{"compound": "Ni7SbAs2", "space_group": "I4/mmm, tetragonal", "method": "DFT (r2SCAN)", "states at the Fermi level [per eV per atom]": 0.66}